Simulation summary

The (211) surface plane of tetragonal Hf3Ge2 in P4/mbm was studied in RPBE, where its energy of oxygen adsorption with the revised Perdew–Burke–Ernzerhof (RPBE) functional equals -2.876 eV.
The (213) surface plane of tetragonal Ta5Ge3 in I4/mcm was studied in RPBE, where its energy of oxygen adsorption with the revised Perdew–Burke–Ernzerhof (RPBE) functional equals -2.43 eV, its *CO adsorption energy ΔE from RPBE equals -2.21 eV and its RPBE ΔΔE_ads (O − CO) equals -0.22 eV.
The (0001) surface of TaFe in R-3m was studied in RPBE, where its energy of oxygen adsorption with the revised Perdew–Burke–Ernzerhof (RPBE) functional equals -1.887 eV.
The (001) surface plane of tetragonal TiNb4C4 in I4/m was studied in RPBE, where its energy of oxygen adsorption with the revised Perdew–Burke–Ernzerhof (RPBE) functional equals -1.832 eV.